Task: estimate the a dielectric-dependent hybrid with spin–orbit coupling result for LaGaO3/NaTaO3 on SrTiO3(001) (remark: this method failed a lab check: barrier for electrons).
Answer: conduction band offset E_c(NaTaO₃) − E_c(LaGaO₃) -1.54 eV

Q: What does r2SCAN+rVV10 give for Pmn21 Ag3PS4(100) on Fm-3m MgO(100)?
A: The work per unit area to separate the interface into two free surfaces is 0.509 J m-2, the shortest interatomic distance across the interface is 2.33 Å and the interfacial dipole energy is 0.660 eV.

Q: What does a dielectric-dependent hybrid with spin–orbit coupling give for Ba0.5Sr0.5HfO3/SrSn0.25Ti0.75O3 on SrSnO3(001)?
A: The valence band offset E_v(Ba₀.₅Sr₀.₅HfO₃) − E_v(SrSn₀.₂₅Ti₀.₇₅O₃) is -0.398 eV, the calculated band gap E_g of Ba₀.₅Sr₀.₅HfO₃ is 5.99 eV and the calculated band gap E_g of SrSn₀.₂₅Ti₀.₇₅O₃ is 3.71 eV.

Task: estimate the r2SCAN+rVV10 with HSE06 band edges result for I4/mmm ZrAl3(101) on R3m InGaZnO4(11-20) (remark: this method failed a lab check: a barrier's change between two metals on one substrate).
Answer: E_c − E_F at the interface -0.0852 eV and E_F − E_v at the interface 3.07 eV

Task: estimate the r2SCAN+rVV10 result for marcasite-type CuSe₂(010) deposited on orthorhombic CaTi₂O₄(001).
Answer: work per unit area to separate the interface into two free surfaces 1.76 J m-2, shortest interatomic distance across the interface 2.83 Å and work function of CuSe₂ minus that of CaTi₂O₄ 2.46 eV

Task: estimate the r2SCAN with HSE06 band edges result for Zr₅Ge₃ on Si(001).
Answer: E_c − E_F at the interface 0.370 eV and E_F − E_v at the interface 0.749 eV

Task: estimate the r2SCAN meta-GGA result for TiMnFe4 in P3m1.
Answer: maximum magnetic moment on an individual atom 3.37 μ_B, spontaneous magnetization 1.80 T, magnitude of the spin polarisation of the Fermi-level density of states 55 % and min(E_non-FM) − E_FM 74 meV per magnetic atom

Task: estimate the HSE06 hybrid DFT result for InGa₂N₃ in Cmc2₁.
Answer: HSE06 conduction-band complexity factor 0.9, HSE06 electron effective mass along the lightest direction 0.17 mₑ, HSE06 electron effective mass along the heaviest direction 0.18 mₑ, minimum same-k energy spacing from the lowest conduction band to the next near the conduction band minimum in HSE06 2.64 eV, assured HSE06 conduction-band complexity factor 0.9 and assured DOS mass m_d* for electrons from HSE06 0.17 mₑ

Task: estimate the r2SCAN+rVV10 result for hexagonal VP(101̄0) deposited on fcc Cu(111).
Answer: work per unit area to separate the interface into two free surfaces 2.57 J m-2, shortest interatomic distance across the interface 2.20 Å and work function of VP minus that of Cu -0.0249 eV

Task: estimate the r2SCAN+rVV10 result for orthorhombic BaSiN₂(010) deposited on monoclinic Ta₂O₅(100).
Answer: work per unit area to separate the interface into two free surfaces 0.657 J m-2, shortest interatomic distance across the interface 2.94 Å and interfacial dipole energy -2.99 eV

Task: estimate the r2SCAN+rVV10 with HSE06 band edges result for rhombohedral RbLaSe₂(0001) on orthorhombic BaGeO₃(001).
Answer: valence band offset E_v(RbLaSe₂) − E_v(BaGeO₃) 3.66 eV and conduction band offset E_c(RbLaSe₂) − E_c(BaGeO₃) 1.03 eV

Q: What does r2SCAN+rVV10 give for trigonal Ta₂C(0001) deposited on cubic TiC(100)?
A: The work per unit area to separate the interface into two free surfaces is 4.44 J m-2, the shortest interatomic distance across the interface is 2.22 Å and the work function of Ta₂C minus that of TiC is 0.457 eV.